Simulation summary

With DFT (PBEsol), we obtain for rhombohedral Al5 As4 In2 P3 in R3m (under an applied pressure of 1 GPa) a conduction-band effective mass of 0.35 m0.
Calculations on rhombohedral Mg1 Pb4 S5 in R-3m with DFT (LDA) (remark: doubtful: the gap is so narrow that the bands may be inverted) yield a conduction-band effective mass of 0.25 m0.
With DFT (PBEsol), we obtain for tetragonal B1 Cs1 F2 H2 in P-4m2 (Pmm2 ordering, 67% unlike pairs) a conduction-band effective mass of 0.81 m0.
With MS2, we obtain for tetragonal Ba2 Cd1 O3 in I4/mmm (using the Sr2CdO3 cell parameters) (remark: doubtful) a conduction-band effective mass of 0.55 m0.
With rSCAN, we obtain for SrPdBi2O6 in R3 a conduction-band effective mass of 1.21 m0.
Calculations on orthorhombic As2 Bi1 Cs1 Mg3 Zn1 in Pmm2 with DFT (r2SCAN) (remark: doubtful) yield a conduction-band effective mass of 0.35 m0.
With rVV10, we obtain for orthorhombic C2HCl5 in Pnma (under an applied pressure of 1 GPa) a conduction-band effective mass of 2.26 m0.
With rVV10, we obtain for monoclinic C22H14N2O2S in C2/c (remark: doubtful) a conduction-band effective mass of 3.98 m0.
Calculations on PbCO3 in Pmmn with hybrid DFT (HSE06) yield a conduction-band effective mass of 1.49 m0.
With DFT (PBEsol), we obtain for trigonal H2 S1 Sr2 in P-3m1 a conduction-band effective mass of 0.58 m0.
With HSE06+D3(BJ), we obtain for monoclinic C4H4N6S2 in C2/c (remark: doubtful) a conduction-band effective mass of 4.56 m0.
Calculations on Ga2CS in P-4m2 with rVV10 yield a conduction-band effective mass of 0.28 m0.